Simulation summary

PET-OMat-S (machine-learned potential) run on Al4SiGeS10 in P1 finished: G_VRH = 17.39 GPa, Young's modulus (Voigt–Reuss–Hill average) = 41.75 GPa, ν_VRH = 0.201, polycrystalline longitudinal sound velocity = 4.590 km/s, polycrystalline shear wave velocity = 2.809 km/s, ΘD (elastic) = 316.1 K
SevenNet-l3i5 (machine-learned potential) run on Mn23B6 in Fm-3m, at 1.5 GPa finished: G_VRH = 112.4 GPa, Young's modulus (Voigt–Reuss–Hill average) = 295.6 GPa, second-order elastic constant C11 = 391.7 GPa, second-order elastic constant C12 = 203.0 GPa, second-order elastic constant C44 = 126.4 GPa, ν_VRH = 0.315
SevenNet-l3i5 (machine-learned potential) run on Lu4Pd5In in P4/mmm, on the lattice of Sc4Pd5In finished: G_VRH = 24.98 GPa, Young's modulus (Voigt–Reuss–Hill average) = 71.09 GPa, second-order elastic constant C11 = 172.9 GPa, second-order elastic constant C12 = 145.1 GPa, second-order elastic constant C13 = 140.2 GPa, second-order elastic constant C33 = 181.2 GPa
MACE-MPA-0 (machine-learned potential) run on MgCoO2 in P4/mmm (remark: not the ground state) finished: G_VRH = 76.00 GPa, Young's modulus (Voigt–Reuss–Hill average) = 192.9 GPa, maximum zone-centre phonon frequency ω_max of the modelled cell = 456.9 cm-1, ν_VRH = 0.269, polycrystalline longitudinal sound velocity = 7.099 km/s, polycrystalline shear wave velocity = 3.991 km/s
PET-OMat-S (machine-learned potential) run on Hf4GaS8 in F-43m, on the lattice of Ti4GaS8 finished: G_VRH = 30.05 GPa, Young's modulus (Voigt–Reuss–Hill average) = 82.04 GPa, second-order elastic constant C11 = 138.6 GPa, second-order elastic constant C12 = 82.72 GPa, second-order elastic constant C44 = 31.54 GPa, ν_VRH = 0.365
SevenNet-0 (machine-learned potential) run on Ga2Zr6SO in Fm-3m finished: G_VRH = 45.39 GPa, Young's modulus (Voigt–Reuss–Hill average) = 123.3 GPa, second-order elastic constant C11 = 324.5 GPa, second-order elastic constant C12 = 55.09 GPa, second-order elastic constant C44 = 17.28 GPa, ν_VRH = 0.358
PET-OMat-S (machine-learned potential) run on TiNbCo5Ni in Pmm2 finished: G_VRH = 105.7 GPa, Young's modulus (Voigt–Reuss–Hill average) = 269.8 GPa, ν_VRH = 0.276, polycrystalline longitudinal sound velocity = 6.275 km/s, polycrystalline shear wave velocity = 3.491 km/s, ΘD (elastic) = 508.1 K
PET-OMat-S (machine-learned potential) run on Co3Ag4Cu in P2/m finished: G_VRH = 31.71 GPa, Young's modulus (Voigt–Reuss–Hill average) = 87.20 GPa, ν_VRH = 0.375, polycrystalline longitudinal sound velocity = 4.079 km/s, polycrystalline shear wave velocity = 1.824 km/s, ΘD (elastic) = 250.5 K
PET-MAD-S 1.6 (machine-learned potential) run on CsRbNa2SeS in Amm2 finished: G_VRH = 11.22 GPa, Young's modulus (Voigt–Reuss–Hill average) = 28.68 GPa, maximum zone-centre phonon frequency ω_max of the modelled cell = 223.0 cm-1, ΔE relative to the Imm2 configuration = -0.910 meV/atom, ν_VRH = 0.278, polycrystalline longitudinal sound velocity = 3.274 km/s
GGA-PBEsol run on Ag3TlGa2S6 in I-4, on the lattice of Ag3TlGa2Se6 finished: G_VRH = 20.32 GPa, Young's modulus (Voigt–Reuss–Hill average) = 49.63 GPa, second-order elastic constant C11 = 48.24 GPa, second-order elastic constant C12 = 19.63 GPa, second-order elastic constant C13 = 20.78 GPa, second-order elastic constant C33 = 48.02 GPa
PET-OMAD-S (machine-learned potential) run on cubic perovskite BaNbO3 in Pm-3m, at 2 GPa finished: G_VRH = 93.50 GPa, Young's modulus (Voigt–Reuss–Hill average) = 240.2 GPa, second-order elastic constant C11 = 351.8 GPa, second-order elastic constant C12 = 102.6 GPa, second-order elastic constant C44 = 77.05 GPa, ν_VRH = 0.284
MACE-MPA-0 (machine-learned potential) run on Ga2Al4Sb3As3 in Cm finished: G_VRH = 26.81 GPa, Young's modulus (Voigt–Reuss–Hill average) = 69.45 GPa, ν_VRH = 0.295, HV (empirical estimate) = 4.049 GPa, polycrystalline longitudinal sound velocity = 4.605 km/s, polycrystalline shear wave velocity = 2.483 km/s
PET-OMAD-S (machine-learned potential) run on InAl2N2As in P3m1 finished: G_VRH = 42.19 GPa, Young's modulus (Voigt–Reuss–Hill average) = 112.4 GPa, second-order elastic constant C11 = 158.8 GPa, second-order elastic constant C12 = 86.14 GPa, second-order elastic constant C13 = 71.33 GPa, second-order elastic constant C33 = 236.3 GPa
MACE-MPA-0 (machine-learned potential) run on Sn4Ge2STe5 in P3m1 finished: G_VRH = 7.55 GPa, Young's modulus (Voigt–Reuss–Hill average) = 20.37 GPa, second-order elastic constant C11 = 56.17 GPa, second-order elastic constant C12 = 20.67 GPa, second-order elastic constant C13 = 17.03 GPa, second-order elastic constant C33 = 18.36 GPa
vdW-DF2 run on CdGaAsSe in R3m finished: G_VRH = 20.84 GPa, Young's modulus (Voigt–Reuss–Hill average) = 53.28 GPa, second-order elastic constant C11 = 68.44 GPa, second-order elastic constant C12 = 23.90 GPa, second-order elastic constant C13 = 22.70 GPa, second-order elastic constant C33 = 86.83 GPa
PET-OMat-S (machine-learned potential) run on MnZnF4 in P-1 (remark: not the ground state) finished: G_VRH = 28.03 GPa, Young's modulus (Voigt–Reuss–Hill average) = 75.52 GPa, ν_VRH = 0.347, polycrystalline longitudinal sound velocity = 5.303 km/s, polycrystalline shear wave velocity = 2.566 km/s, ΘD (elastic) = 367.4 K
SevenNet-0 (machine-learned potential) run on Sc3Al in Pm-3m, on the lattice of Sc3Sn finished: G_VRH = 14.43 GPa, Young's modulus (Voigt–Reuss–Hill average) = 39.52 GPa, second-order elastic constant C11 = 64.39 GPa, second-order elastic constant C12 = 43.41 GPa, second-order elastic constant C44 = 17.87 GPa, ν_VRH = 0.369
GGA-PBEsol run on Mg5BeNiS8 in Immm finished: G_VRH = 44.39 GPa, Young's modulus (Voigt–Reuss–Hill average) = 109.8 GPa, ν_VRH = 0.237, polycrystalline longitudinal sound velocity = 6.689 km/s, polycrystalline shear wave velocity = 3.927 km/s
PET-OMAD-S (machine-learned potential) run on AlW4Mo5 in P4/mmm finished: G_VRH = 95.70 GPa, Young's modulus (Voigt–Reuss–Hill average) = 254.5 GPa, second-order elastic constant C11 = 385.0 GPa, second-order elastic constant C12 = 192.1 GPa, second-order elastic constant C13 = 187.2 GPa, second-order elastic constant C33 = 342.0 GPa
MEAM (force field) run on MnNi2 in C2/m finished: G_VRH = 66.74 GPa, Young's modulus (Voigt–Reuss–Hill average) = 178.1 GPa, ν_VRH = 0.334, polycrystalline longitudinal sound velocity = 5.668 km/s, polycrystalline shear wave velocity = 2.829 km/s, ΘD (elastic) = 419.4 K
GGA-PBEsol run on Mg2SbN3 in C2/c finished: G_VRH = 66.07 GPa, Young's modulus (Voigt–Reuss–Hill average) = 169.4 GPa, ν_VRH = 0.282, polycrystalline longitudinal sound velocity = 6.863 km/s, polycrystalline shear wave velocity = 3.780 km/s
SevenNet-l3i5 (machine-learned potential) run on Lu6Cu2ZnAg3 in I4mm finished: G_VRH = 23.69 GPa, Young's modulus (Voigt–Reuss–Hill average) = 64.26 GPa, second-order elastic constant C11 = 107.7 GPa, second-order elastic constant C12 = 50.19 GPa, second-order elastic constant C13 = 62.34 GPa, second-order elastic constant C33 = 106.0 GPa
PET-OMAD-S+D3(BJ) (machine-learned potential) run on MgHgCdS3 in P3m1 finished: G_VRH = 14.39 GPa, Young's modulus (Voigt–Reuss–Hill average) = 40.10 GPa, second-order elastic constant C11 = 87.93 GPa, second-order elastic constant C12 = 54.04 GPa, second-order elastic constant C13 = 47.71 GPa, second-order elastic constant C33 = 91.64 GPa
MEAM (force field) run on MnFe3 in R-3m finished: G_VRH = 80.08 GPa, Young's modulus (Voigt–Reuss–Hill average) = 206.8 GPa, second-order elastic constant C11 = 296.2 GPa, second-order elastic constant C12 = 109.2 GPa, second-order elastic constant C13 = 88.06 GPa, second-order elastic constant C33 = 322.5 GPa
MACE-MPA-0 (machine-learned potential) run on CrZn in Pm-3m (remark: doubtful: the cell is unstable against strain in DFT) finished: G_VRH = 58.06 GPa, Young's modulus (Voigt–Reuss–Hill average) = 145.1 GPa, ν_VRH = 0.250, polycrystalline longitudinal sound velocity = 5.068 km/s, polycrystalline shear wave velocity = 2.926 km/s, ΘD (elastic) = 397.8 K
PET-OMat-S (machine-learned potential) run on CdZr2Mo in P4/mmm finished: G_VRH = 27.90 GPa, Young's modulus (Voigt–Reuss–Hill average) = 76.46 GPa, second-order elastic constant C11 = 178.3 GPa, second-order elastic constant C12 = 79.93 GPa, second-order elastic constant C13 = 74.21 GPa, second-order elastic constant C33 = 105.7 GPa
HSE06 run on TiPtPb in F-43m, on the lattice of HfPtPb finished: G_VRH = 43.71 GPa, Young's modulus (Voigt–Reuss–Hill average) = 114.5 GPa, second-order elastic constant C11 = 152.2 GPa, second-order elastic constant C12 = 74.89 GPa, second-order elastic constant C44 = 47.44 GPa, ν_VRH = 0.310
MACE-MPA-0 (machine-learned potential) run on ordered Ba0.8Ca0.2O in I4/m finished: G_VRH = 37.35 GPa, Young's modulus (Voigt–Reuss–Hill average) = 94.25 GPa, second-order elastic constant C11 = 117.4 GPa, second-order elastic constant C12 = 41.53 GPa, second-order elastic constant C13 = 38.83 GPa, second-order elastic constant C33 = 120.6 GPa
MACE-MPA-0+D3(BJ) (machine-learned potential) run on Sc2STe2 in Cm finished: G_VRH = 13.45 GPa, Young's modulus (Voigt–Reuss–Hill average) = 34.69 GPa, ν_VRH = 0.289
PET-OMAD-S (machine-learned potential) run on MgCdZnHgS4 in Pmm2 finished: G_VRH = 19.32 GPa, Young's modulus (Voigt–Reuss–Hill average) = 52.53 GPa, ν_VRH = 0.359, polycrystalline longitudinal sound velocity = 4.268 km/s, polycrystalline shear wave velocity = 2.001 km/s, ΘD (elastic) = 236.4 K
SevenNet-l3i5 (machine-learned potential) run on Rb2TaBr6 in Fm-3m finished: G_VRH = 3.95 GPa, Young's modulus (Voigt–Reuss–Hill average) = 10.44 GPa, second-order elastic constant C11 = 13.29 GPa, second-order elastic constant C12 = 7.92 GPa, second-order elastic constant C44 = 5.12 GPa, ν_VRH = 0.321
MACE-MPA-0+D3(BJ) (machine-learned potential) run on AlAsSSe3 in P1 finished: G_VRH = 12.22 GPa, Young's modulus (Voigt–Reuss–Hill average) = 31.12 GPa, ν_VRH = 0.274, polycrystalline longitudinal sound velocity = 3.092 km/s, polycrystalline shear wave velocity = 1.726 km/s, ΘD (elastic) = 195.6 K